Calculated properties

Ca2Rh3IrGa4 (space group P-4m2); r2SCAN; calculated band-gap energy (incl. SOC): 0.00 eV